First-principles data

HSE06 gives Mg$_{2}$HfTiN$_{4}$ in P$\bar{1}$ (P$\bar{1}$-type ordering) a D$_{calc}$ of 6.612 g cm⁻³, a unit-cell parameter a of 6.169 Å, a b-axis lattice constant of 6.175 Å and a unit-cell parameter c of 6.900 Å.
PBEsol predicts that CrFe$_{2}$Ru in I$\bar{4}$m2 (remark: doubtful) has a D$_{calc}$ of 9.636 g cm⁻³, an average nearest-neighbor distance of 2.522 Å, a unit-cell parameter a of 3.588 Å, a unit-cell parameter c of 7.087 Å and a shortest Ru–X distance (X any atom) of 2.522 Å.
HSE06+D3 gives C4H6N6S3 in C2/c a D$_{calc}$ of 1.685 g cm⁻³, an average nearest-neighbor distance of 1.238 Å, a unit-cell parameter a of 13.16 Å, a b-axis lattice constant of 8.603 Å, a unit-cell parameter c of 8.154 Å and a β angle of the conventional unit cell of 90.36 deg.
r2SCAN predicts that MoWB$_{4}$ in R3m has a D$_{calc}$ of 9.776 g cm⁻³ and an average nearest-neighbor distance of 1.935 Å.
r2SCAN predicts that Ru$_{3}$CuAl$_{2}$ in P3m1 has a D$_{calc}$ of 8.614 g cm⁻³, an average nearest-neighbor distance of 2.591 Å, a unit-cell parameter a of 2.736 Å, a unit-cell parameter c of 12.51 Å and a mean bond length between the Ru site and its 12 nearest neighbours of 2.679 Å.
r2SCAN+D3(BJ) predicts that titanium diselenide (TiSe$_{2}$) in R3m has a D$_{calc}$ of 5.173 g cm⁻³, an average nearest-neighbor distance of 2.565 Å, a unit-cell parameter a of 3.480 Å, a unit-cell parameter c of 18.89 Å and a mean bond length between the Ti site and its 6 nearest neighbours of 2.566 Å. Experiment gives TiSe2 (hexagonal, P-3m1) a density of 5.26 g/cm³.
r2SCAN+D3(BJ) gives WHfS$_{4}$ in Cmm2 a D$_{calc}$ of 6.790 g cm⁻³, an average nearest-neighbor distance of 2.442 Å, a unit-cell parameter a of 3.310 Å, a b-axis lattice constant of 12.43 Å, a unit-cell parameter c of 5.831 Å and a mean bond length between the Hf site and its 6 nearest neighbours of 2.522 Å.
PBEsol predicts that Fe$_{3}$Mn$_{2}$Pt$_{4}$Ag$_{3}$ in P2/m has a D$_{calc}$ of 13.32 g cm⁻³, an average nearest-neighbor distance of 2.653 Å, a unit-cell parameter a of 5.425 Å, a b-axis lattice constant of 3.893 Å, a unit-cell parameter c of 8.581 Å and a β angle of the conventional unit cell of 108.1 deg.
r2SCAN predicts that YMnIn in C2/m has a D$_{calc}$ of 6.747 g cm⁻³, an average nearest-neighbor distance of 2.596 Å, a unit-cell parameter a of 13.76 Å, a b-axis lattice constant of 3.566 Å, a unit-cell parameter c of 5.329 Å and a β angle of the conventional unit cell of 103.1 deg.
r2SCAN gives SrCuZnAs$_{2}$ in I$\bar{4}$m2 a D$_{calc}$ of 5.935 g cm⁻³, an average nearest-neighbor distance of 2.663 Å, a unit-cell parameter a of 4.015 Å, a unit-cell parameter c of 12.71 Å and a mean bond length between the Cu site and its 4 nearest neighbours of 2.504 Å.
r2SCAN predicts that HgB$_{2}$GeO$_{6}$ in R$\bar{3}$ has a D$_{calc}$ of 6.429 g cm⁻³, an average nearest-neighbor distance of 1.530 Å, a unit-cell parameter a of 4.744 Å, a unit-cell parameter c of 15.54 Å and a mean bond length between the Hg site and its 6 nearest neighbours of 2.395 Å.
HSE06 predicts that Na$_{2}$PbI$_{4}$ in Imma (Imma-type order, 46% pairs of dissimilar atoms) has a D$_{calc}$ of 4.542 g cm⁻³, an average nearest-neighbor distance of 3.196 Å, a unit-cell parameter a of 9.349 Å, a b-axis lattice constant of 9.386 Å and a unit-cell parameter c of 12.68 Å.
r2SCAN gives Cu2SiSe2Te in Imm2 a D$_{calc}$ of 5.442 g cm⁻³, an average nearest-neighbor distance of 2.369 Å, a unit-cell parameter a of 4.007 Å, a b-axis lattice constant of 11.74 Å, a unit-cell parameter c of 5.717 Å and a mean bond length between the Si site and its 4 nearest neighbours of 2.438 Å.
r2SCAN gives Ag$_{2}$CuAu$_{3}$ in P3m1 a D$_{calc}$ of 14.47 g cm⁻³, a unit-cell parameter a of 2.876 Å, a unit-cell parameter c of 13.94 Å and an Au-site bond distance averaged over the first neighbor shell of 2.885 Å.
HSE06 gives germanium difluoride (GeF$_{2}$) in P4/nmm a D$_{calc}$ of 4.851 g cm⁻³, an average nearest-neighbor distance of 2.351 Å, a unit-cell parameter a of 3.527 Å, a unit-cell parameter c of 6.086 Å and a mean bond length between the Ge site and its 9 nearest neighbours of 2.442 Å. In the lab, GeF2 (orthorhombic, P212121) shows a density of 3.64 g/cm³ (298 K).
r2SCAN predicts that HfZn3AlGa2 in P1 has a D$_{calc}$ of 7.240 g cm⁻³, an average nearest-neighbor distance of 2.745 Å, a unit-cell parameter a of 5.528 Å, a b-axis lattice constant of 5.672 Å and a unit-cell parameter c of 9.545 Å.